Simulation summary

We ran HSE06 on VZnGa in P63/mmc (at 1.5 GPa) (remark: doubtful) and found that its mean atomic volume is 14.8 Å3/atom. When Hf2ZrTiO8 in C2/m is calculated with r²SCAN, the mean atomic volume is 12.0 Å3/atom. We ran HSE06 on InBiCa2S5 in Cmc21 (at 2 GPa) and found that its mean atomic volume is 22.7 Å3/atom. When Ga4N3P in R3m (at 6 GPa) is calculated with GFN1-xTB (tight binding), the mean atomic volume is 14.5 Å3/atom. When W4Ta3 in R3m is calculated with PBEsol, the mean atomic volume is 16.4 Å3/atom. We ran PBEsol on Ca2NCl in R-3m and found that its mean atomic volume is 18.5 Å3/atom. We ran rVV10 on V2TiMoS8 in Pmm2 and found that its mean atomic volume is 18.4 Å3/atom. We ran r²SCAN on SnGe3 in R3m (at 0.5 GPa) and found that its mean atomic volume is 25.6 Å3/atom. When Pt3Si in Pm-3m is calculated with rev-vdW-DF2, the mean atomic volume is 14.8 Å3/atom. We ran SevenNet-l3i5 (machine-learned potential) on Ni2Co2Hf3Si5 in Pmm2 and found that its mean atomic volume is 15.5 Å3/atom. We ran r²SCAN on Rh4SrP3 in P4/mmm and found that its mean atomic volume is 16.7 Å3/atom. We ran PET-OMAD-S (machine-learned potential) on TaTiBa2O6 in Fm-3m (at 3 GPa) and found that its mean atomic volume is 12.9 Å3/atom. We ran optB86b-vdW on Co3Si in Pm-3m (spin-unpolarized) and found that its mean atomic volume is 10.3 Å3/atom. When NiIrSr in Imma (-0.8% [100] uniaxial strain) is calculated with PET-OMat-S (machine-learned potential), the mean atomic volume is 18.2 Å3/atom. We ran r²SCAN on Pb5BaO6 in C2/m and found that its mean atomic volume is 19.0 Å3/atom. When Cu3LaAs2 in P-3m1 is calculated with r²SCAN, the mean atomic volume is 17.4 Å3/atom.